Simulation summary

Mn substituting for Rh at the Σ5 (310)[001] symmetric tilt grain boundary in CsCl-type RhAl, substituting on the most open Rh site, one solute atom per 0.84 nm² / r2SCAN (remark: not checked against measurements) / segregation energy from a substitutional site in bulk RhAl (negative if bound): -0.55 eV